Calculated properties

amorphous InGaZnO4, O atom (bonded to 3 In and 1 Zn at 2.08 to 2.16 Å), defect-free, quenched sample 3; r2SCAN (remark: such values missed their lab check; a learned potential made the glass); electric quadrupole coupling constant C_Q of the O-17 nucleus 1.16 MHz; EFG tensor asymmetry 0.43
amorphous InGaZnO_x (In/Ga/Zn molar ratio 1/2/1), O atom (bonded to 2 Ga and 1 Zn; to 3 Ga without the defect; 2.60 Å from the defect) at an O vacancy holding one H (charge -1; as H on metal; the missing O was bonded to 3 Ga; nearest metals Ga at 1.4 Å, Zn at 2.0 Å, Ga at 2.3 Å, Zn at 3.0 Å and Ga at 3.2 Å); r2SCAN (remark: such values missed their lab check; a learned potential made the glass; metals trap two of the electrons, and in HSE06 such forms are almost never as stable as charge +1); electric quadrupole coupling constant C_Q of the O-17 nucleus 4.42 MHz; EFG tensor asymmetry 0.19
amorphous InGaZnO_x (In/Ga/Zn molar ratio 1/3/2), O atom (bonded to 1 Ga and 2 Zn; 3.60 Å from the defect) at an O vacancy holding two H (charge 0; as two H on metals; the missing O was bonded to 1 In, 1 Ga and 2 Zn; nearest metals Zn at 1.7 Å, Ga at 1.9 Å, Zn at 2.3 Å, In at 2.4 Å and Zn at 3.5 Å); LAK on r²SCAN geometries (remark: such values missed their lab check; a learned potential made the glass); electric quadrupole coupling constant C_Q of the O-17 nucleus 4.41 MHz
amorphous Ga-Zn-O with Ga:Zn = 1:2, O atom (bonded to 1 Ga and 2 Zn; to 2 Ga and 2 Zn without the defect; 2.83 Å from the defect) at interstitial H (charge -1; as a hydroxyl; nearest metals Zn at 2.3 Å, Zn at 2.4 Å, Ga at 2.6 Å, Ga at 2.6 Å and Ga at 2.9 Å); HSE06 on r²SCAN geometries (remark: such values missed their lab check; a learned potential made the glass; metals trap two of the electrons, and in HSE06 such forms are almost never as stable as charge +1); electric quadrupole coupling constant C_Q of the O-17 nucleus -3.85 MHz